DFT results

| Compound | System | Functional | Result |
|---|---|---|---|
| third intermediate in the aqueous cleavage of the Si-N bond of Si(CH3)(NH2)2-NHSiH3 (a cluster model of SiCN) by HF2⁻ with NH4⁺ | 3 further explicit waters, etchant at 1 mol/L, its parts already together, associative path; at this point: adduct | B3LYP-D4/C-PCM | internuclear distance of the scissile Si–N bond to the leaving group 1.838 Å |
| first transition state in the aqueous cleavage of the Si-N bond of Si(NHSiH3)2(NH2)-NH2 (a cluster model of silicon nitride) by F⁻ with NH4⁺ | 3 further explicit waters, etchant at 1 mol/L, its parts already together, associative path; at this point: Si-F forms | B3LYP-D4/C-PCM | internuclear distance of the scissile Si–N bond to the leaving group 1.718 Å; modulus of the imaginary frequency ω_i 108 cm⁻¹; forming Si–F bond distance 2.326 Å; ∠(incoming group···central atom–leaving group) 80 ° |
| third intermediate in the aqueous cleavage of the Si-N bond of Si(OH)3-NHSiH3 (a cluster model of silicon nitride) by F⁻ | 2 further explicit waters, etchant at 1 mol/L, associative path; at this point: adduct | B3LYP-D4/C-PCM | internuclear distance of the scissile Si–N bond to the leaving group 2.098 Å; Si–F distance to the incoming group 1.729 Å; bond angle between the newly attached and departing groups 171 ° |
| Si(NHSiH3)2(NH2)-NH2 cluster (model of silicon nitride) at the second transition state of aqueous Si-N cleavage by OH⁻ with N(CH3)4⁺ | 3 further explicit waters, etchant at 1 mol/L, its parts already together, associative path; at this point: H transfer | B3LYP-D4/C-PCM | internuclear distance of the scissile Si–N bond to the leaving group 1.907 Å; modulus of the imaginary frequency ω_i 884 cm⁻¹ |
| the gas-phase ligand exchange Ru(Me-amd)2(CO)2 + SiH(CH3)3 → RuH(Me-amd)(CO)2 + Si(CH3)3(N(C(CH3)(NCH3))(CH3)) | Me-amd: N,N'-dimethylacetamidinate | ωB97X-D3(BJ) | Si-N distance (new bond, second product) 1.78 Å; MBO of the newly formed Si–N bond in product 2 1.06; Hirshfeld charge on Si in the second product 0.42 e |
| second transition state in the aqueous cleavage of the Si-N bond of Si(NH2)F2-NHSiH3 (a cluster model of silicon nitride) by F⁻ with NH4⁺ | 3 further explicit waters, etchant at 1 mol/L, its parts already together, associative path; at this point: H transfer | B3LYP-D4/C-PCM | internuclear distance of the scissile Si–N bond to the leaving group 1.713 Å; modulus of the imaginary frequency ω_i 975 cm⁻¹ |
| third transition state in the aqueous cleavage of the Si-N bond of Si(NH2)F2-NHSiH3 (a cluster model of silicon nitride) by OH⁻ with N(CH3)4⁺ | 3 further explicit waters, etchant at 1 mol/L, its parts already together, associative path; at this point: Si-N breaks and H transfer | B3LYP-D4/C-PCM | internuclear distance of the scissile Si–N bond to the leaving group 2.372 Å; modulus of the imaginary frequency ω_i 254 cm⁻¹ |
| 2nd intermediate of water, aided by H3PO4, cleaving the Si–N bond of SiF3–NHCH3 (cluster model, SiCN) in aqueous solution | 3 further explicit waters, etchant at 1 mol/L, associative path; at this point: adduct | B3LYP-D4/C-PCM | internuclear distance of the scissile Si–N bond to the leaving group 1.929 Å; Si–O distance to the incoming group 1.663 Å; bond angle between the newly attached and departing groups 89 ° |
| first intermediate of aqueous Si-N bond scission by acid hydrolysis with H3O⁺ in Si(NH2)2(OH)-NHSiH3, a cluster representing silicon nitride | 4 further explicit waters, etchant at 1 mol/L, associative path; at this point: adduct | B3LYP-D4/C-PCM | internuclear distance of the scissile Si–N bond to the leaving group 1.727 Å |
| sixth intermediate in the aqueous cleavage of the Si-N bond of SiF3-NHSi(OH)3 (a cluster model of silicon nitride) by water (helped by H3PO4) | 3 further explicit waters, etchant at 1 mol/L, associative path; at this point: adduct | B3LYP-D4/C-PCM | internuclear distance of the scissile Si–N bond to the leaving group 2.008 Å; Si–O distance to the incoming group 1.636 Å; bond angle between the newly attached and departing groups 93 ° |
| first intermediate of silicon nitride wet etching by H3PO4 with H3O⁺, modelled as aqueous cleavage of the Si-N bond of the cluster Si(NHSiH3)2(NH2)-NHSiH3 | 3 further explicit waters, etchant at 1 mol/L, its parts already together, associative path; at this point: adduct | B3LYP-D4/C-PCM | internuclear distance of the scissile Si–N bond to the leaving group 1.757 Å; Si–O distance to the incoming group 1.897 Å; bond angle between the newly attached and departing groups 88 ° |
| second transition state for cleavage of the Si–N bond in the SiCN cluster model Si(OH)3-N(CH3)SiH3 by OH⁻ in water | 3 further explicit waters, etchant at 1 mol/L, associative path; at this point: H transfer | B3LYP-D4/C-PCM | internuclear distance of the scissile Si–N bond to the leaving group 1.944 Å; modulus of the imaginary frequency ω_i 1066 cm⁻¹ |
| third transition state in the aqueous cleavage of the Si-N bond of SiF2-NH in the ring SiF2NH(SiH2NH) (a cluster model of silicon nitride) by water (helped by H3PO4) | 3 further explicit waters, etchant at 1 mol/L, associative path; at this point: Si-O forms | B3LYP-D4/C-PCM | internuclear distance of the scissile Si–N bond to the leaving group 1.744 Å; modulus of the imaginary frequency ω_i 97 cm⁻¹; forming Si–O bond distance 2.659 Å; ∠(incoming group···central atom–leaving group) 80 ° |
| gas-phase proton-transfer reaction SiH3N(CH3)2 + (CH3)3CNH2 → SiH3NHC(CH3)3 + HN(CH3)2 | - | ωB97X-D3(BJ) | Si–N interatomic distance for the bond that reacts in the first reactant 1.72 Å; Mayer bond order of the reacting Si-N bond in the first reactant 1.11; Hirshfeld charge of Si in the first reactant 0.34 e; r(H-N) for the reacting bond of reactant 2 1.02 Å; Mayer bond order (MBO) of the reactive H–N bond in the second reactant 0.99 |
| complex between the products SiH3OOH and HN(CH3)2 of the gas-phase SiH3N(CH3)2 + H2O2 protolysis | singlet state | ωB97X-D3(BJ) | interatomic distance R(Si-N) for the bond cleaved during the reaction 4.12 Å; silicon-nitrogen bond order from Mayer analysis for the bond that the reaction breaks 0.00; interatomic distance R(H-O) for the bond cleaved during the reaction 3.84 Å; hydrogen-oxygen bond order from Mayer analysis for the bond that the reaction breaks 0.00; d(Si–O) for the bond formed by the reaction 1.67 Å; Mayer bond order (MBO) of the Si–O bond created during the reaction 1.18 |
| second intermediate that forms as the OH⁻ ion splits the Si–N bond of an aqueous Si(NH2)2(OH)-NHSiH3 cluster used to model Si3N4 | 4 further explicit waters, etchant at 1 mol/L, associative path; at this point: adduct | B3LYP-D4/C-PCM | internuclear distance of the scissile Si–N bond to the leaving group 1.748 Å |
| second transition state in the aqueous cleavage of the Si-N bond of Si(NH2)F2-NHSiH3 (a cluster model of silicon nitride) by HO2⁻ (keeping its O-O bond) | 3 further explicit waters, etchant at 1 mol/L, associative path; at this point: H transfer | B3LYP-D4/C-PCM | internuclear distance of the scissile Si–N bond to the leaving group 1.738 Å; modulus of the imaginary frequency ω_i 803 cm⁻¹ |
| second saddle point along the path for aqueous-phase Si–N cleavage by H2F3⁻ in a Si(NH2)(OH)2–NH2 cluster representing silicon nitride | 3 further explicit waters, etchant at 1 mol/L, associative path; at this point: Si-N breaks and H transfer | B3LYP-D4/C-PCM | internuclear distance of the scissile Si–N bond to the leaving group 2.965 Å; modulus of the imaginary frequency ω_i 127 cm⁻¹ |
| first transition state for cleavage of the Si-N bond in the silicon nitride cluster model Si(NHSiH3)2(NH2)-NHSiH3 by aqueous H2PO4⁻ | 3 further explicit waters, etchant at 1 mol/L, associative path; at this point: Si-O forms | B3LYP-D4/C-PCM | internuclear distance of the scissile Si–N bond to the leaving group 1.749 Å; modulus of the imaginary frequency ω_i 56 cm⁻¹; forming Si–O bond distance 2.407 Å; ∠(incoming group···central atom–leaving group) 177 ° |
| third intermediate in the aqueous cleavage of the Si-N bond of Si(NH2)F2-NHSiH3 (a cluster model of silicon nitride) by HF with H3PO4 | 3 further explicit waters, etchant at 1 mol/L, its parts already together, associative path; at this point: adduct | B3LYP-D4/C-PCM | internuclear distance of the scissile Si–N bond to the leaving group 1.926 Å; Si–O distance to the incoming group 1.755 Å; bond angle between the newly attached and departing groups 91 ° |
| second transition state in the aqueous cleavage of the Si-N bond of Si(NH2)F2-N(SiH3)2 (a cluster model of silicon nitride) by F⁻ with NH4⁺ | 3 further explicit waters, etchant at 1 mol/L, its parts already together, associative path; at this point: H transfer | B3LYP-D4/C-PCM | internuclear distance of the scissile Si–N bond to the leaving group 1.740 Å; modulus of the imaginary frequency ω_i 990 cm⁻¹ |
| earliest transition state on the aqueous hydrolysis path by water for the Si-N bond of the silicon nitride cluster Si(OH)3-NHSiH3 | 4 further explicit waters, in pure water, associative path; at this point: Si-O forms | B3LYP-D4/C-PCM | internuclear distance of the scissile Si–N bond to the leaving group 1.915 Å; modulus of the imaginary frequency ω_i 142 cm⁻¹; forming Si–O bond distance 2.315 Å; ∠(incoming group···central atom–leaving group) 171 ° |
| transition state 3 for aqueous-phase rupture of the Si–N bond by HF2⁻ in a Si(NH2)2(OH)-NHSiH3 cluster representing silicon nitride | 4 further explicit waters, etchant at 1 mol/L, associative path; at this point: H transfer | B3LYP-D4/C-PCM | internuclear distance of the scissile Si–N bond to the leaving group 1.977 Å; modulus of the imaginary frequency ω_i 526 cm⁻¹ |
| TS2 (Si–N hydrolysis assisted by H3PO4, SiCN model cluster SiF3-N(CH3)2, aqueous phase) | 3 further explicit waters, etchant at 1 mol/L, associative path; at this point: Si-O forms | B3LYP-D4/C-PCM | internuclear distance of the scissile Si–N bond to the leaving group 1.955 Å; modulus of the imaginary frequency ω_i 65 cm⁻¹; forming Si–O bond distance 2.929 Å; ∠(incoming group···central atom–leaving group) 84 ° |